DFT results

Compound  Space group  Case  Theory  Remark  Ionization potential [eV]
platinum disulphide (PtS2)  #186  2D sheet, 4 layers  sX-LDA  doubtful  6.45